Calculated properties

Formula; Symmetry; Functional; Largest lasting moment of a d shell in the paramagnet [μB]; Largest instantaneous moment of a d shell [μB]
CoPt3; Pm-3m, no. 221; PBEsol+DMFT; 1.760; 1.977